Simulation summary

Al₃AsSb₂ in P3m1, at 0.5 GPa by r2SCAN meta-GGA -> min. optical phonon freq. at Γ (imag. as negative) 49.97 cm⁻¹, isotropic average of the lattice thermal conductivity tensor at room temperature 39.17 W/(m·K), κL perpendicular to c at room temperature 41.52 W/(m·K), c-axis phonon thermal conductivity κph at room temperature 34.48 W/(m·K), direction-averaged lattice contribution to the thermal conductivity at room temperature with every element isotopically pure 40.12 W/(m·K)
ordered Mg₀.₂₅Zn₀.₇₅S₀.₅Te₀.₅ in Amm2 by GGA-PBEsol -> min. optical phonon freq. at Γ (imag. as negative) 42.47 cm⁻¹
LiCd₂GaS₄ in I4̄2m by GGA-PBEsol -> min. optical phonon freq. at Γ (imag. as negative) 65.54 cm⁻¹, average high-frequency dielectric constant 5.566, long-wavelength refractive index n∞ averaged over polarisation directions 2.359
TaSi₃CGe₃ in Pmm2 by r2SCAN meta-GGA -> min. optical phonon freq. at Γ (imag. as negative) 65.27 cm⁻¹
ZrFe₄Au in F4̄3m, -0.5% biaxial strain in the (001) plane by r2SCAN meta-GGA -> min. optical phonon freq. at Γ (imag. as negative) 115.7 cm⁻¹
In2AlBAs4 in Amm2, +1.5% biaxial strain in the (001) plane by MACE-MPA-0+D3(BJ) (machine-learned potential) -> min. optical phonon freq. at Γ (imag. as negative) 51.28 cm⁻¹
Pb4PBiO in I4mm by HSE06 hybrid DFT -> min. optical phonon freq. at Γ (imag. as negative) -90.54 cm⁻¹
Mg₅ZnO₆ in P3̄m1 by GGA-PBEsol -> min. optical phonon freq. at Γ (imag. as negative) 102.4 cm⁻¹, isotropic average of the lattice thermal conductivity tensor at room temperature 14.31 W/(m·K), κL perpendicular to c at room temperature 17.33 W/(m·K), c-axis phonon thermal conductivity κph at room temperature 8.269 W/(m·K), direction-averaged lattice contribution to the thermal conductivity at room temperature with every element isotopically pure 15.10 W/(m·K)
Ba₄N₂HCl in R3̄m by GGA-PBEsol -> min. optical phonon freq. at Γ (imag. as negative) 22.28 cm⁻¹
V5Au in Cmmm by r2SCAN meta-GGA -> min. optical phonon freq. at Γ (imag. as negative) 118.6 cm⁻¹
Cs₂CdS₂ in Ibam, -1.6% biaxial strain in the (010) plane by r2SCAN meta-GGA -> min. optical phonon freq. at Γ (imag. as negative) 40.31 cm⁻¹, average high-frequency dielectric constant 3.796, long-wavelength refractive index n∞ averaged over polarisation directions 1.948
MgIr4Zn2Ga in P4/mmm by GGA-PBEsol -> min. optical phonon freq. at Γ (imag. as negative) 59.34 cm⁻¹, ab-plane electron-phonon resistivity at room temperature 6.704 micro-ohm cm, phonon contribution to the c-axis resistivity at room temperature 7.294 micro-ohm cm, electron-phonon coupling strength λ 0.274, mean free path le of conduction electrons at room temperature 14.77 nm
ordered In₀.₂₅Al₀.₇₅Sb in I4̄2m, +2% biaxial strain in the (100) plane by GGA-PBEsol -> min. optical phonon freq. at Γ (imag. as negative) 53.69 cm⁻¹
ZrNi₂Si₂ in I4/mmm, +2.4% biaxial strain in the (001) plane by SevenNet-l3i5 (machine-learned potential) -> min. optical phonon freq. at Γ (imag. as negative) 113.6 cm⁻¹
Cs3AuBr2 in I4/mmm by PET-MAD-S 1.6+D3(BJ) (machine-learned potential) -> min. optical phonon freq. at Γ (imag. as negative) 17.96 cm⁻¹
SrCaPtCu in F4̄3m, on the lattice of SrCaPtAu by GGA-PBEsol -> min. optical phonon freq. at Γ (imag. as negative) 53.54 cm⁻¹
La₂Cu₃Si in Pmm2 by GGA-PBEsol -> min. optical phonon freq. at Γ (imag. as negative) 73.98 cm⁻¹, electron-phonon coupling strength λ 0.520, mean free path le of conduction electrons at room temperature 4.246 nm
ordered MgZn₀.₅Cd₀.₅PtO₄ in Imm2, +0.5% uniaxial strain along [010] by r2SCAN meta-GGA -> min. optical phonon freq. at Γ (imag. as negative) 113.8 cm⁻¹, average high-frequency dielectric constant 4.950, long-wavelength refractive index n∞ averaged over polarisation directions 2.225
Li₂SiSe₃ in Imm2 by r2SCAN meta-GGA -> min. optical phonon freq. at Γ (imag. as negative) 56.36 cm⁻¹
RbMgBi in P4/nmm, -2.25% biaxial strain in the (110) plane, other dimensions held by DFT-LDA -> min. optical phonon freq. at Γ (imag. as negative) 52.32 cm⁻¹
Cd₄Hg₂S₄TeSe in P1, +4.5% biaxial strain in the (001) plane, other dimensions held by r2SCAN meta-GGA -> min. optical phonon freq. at Γ (imag. as negative) 19.40 cm⁻¹
RbCO3 in R-3c, -3.6% biaxial strain in the (11-20) plane, other dimensions held by PET-OMat-S (machine-learned potential) -> min. optical phonon freq. at Γ (imag. as negative) -34.29 cm⁻¹
ordered Al₀.₅In₀.₅GaNAs in Pm, +4.5% biaxial strain in the (001) plane by PET-OMat-S (machine-learned potential) -> min. optical phonon freq. at Γ (imag. as negative) 77.31 cm⁻¹
ordered Cd₀.₂Zn₀.₈S₀.₈Te₀.₂ in R3m by r2SCAN meta-GGA -> min. optical phonon freq. at Γ (imag. as negative) 34.34 cm⁻¹
CdPb2Zn2Se5 in R3m, on the lattice of CdHg2Zn2Se5 by r2SCAN meta-GGA -> min. optical phonon freq. at Γ (imag. as negative) -39.95 cm⁻¹
PtCl₂Br₂ in P2/m by DFT-LDA -> min. optical phonon freq. at Γ (imag. as negative) 84.62 cm⁻¹
ordered In₀.₇₅Ga₀.₂₅As₀.₂₅P₀.₇₅ in R3m by r2SCAN meta-GGA -> min. optical phonon freq. at Γ (imag. as negative) 40.94 cm⁻¹, isotropic average of the lattice thermal conductivity tensor at room temperature 21.22 W/(m·K), κL perpendicular to c at room temperature 23.07 W/(m·K), direction-averaged lattice contribution to the thermal conductivity at room temperature with every element isotopically pure 21.35 W/(m·K)
MgHfN₂ in I4₁/amd by GGA-PBEsol -> min. optical phonon freq. at Γ (imag. as negative) 132.0 cm⁻¹
ordered Hg₀.₂₅Mg₀.₇₅Se₀.₂₅Te₀.₇₅ in P3m1 by GGA-PBEsol -> min. optical phonon freq. at Γ (imag. as negative) 21.05 cm⁻¹
double perovskite Ca₂LaTaO₆ by r2SCAN meta-GGA -> min. optical phonon freq. at Γ (imag. as negative) -26.00 cm⁻¹, average high-frequency dielectric constant 4.150, long-wavelength refractive index n∞ averaged over polarisation directions 2.037
wurtzite InAs in P63mc, +1.6% uniaxial strain along [0001] by DFT-LDA -> min. optical phonon freq. at Γ (imag. as negative) 41.09 cm⁻¹
In2GaAsBi2 in I-4m2 by HSE06 hybrid DFT -> min. optical phonon freq. at Γ (imag. as negative) 32.69 cm⁻¹